Compound & Symmetry & System & Theory & Surface energy [J/m²] \\
\hline
Ag$_2$CuS$_4$Sb & I$\bar{4}$2m & (102) surface & r2SCAN & 0.33 \\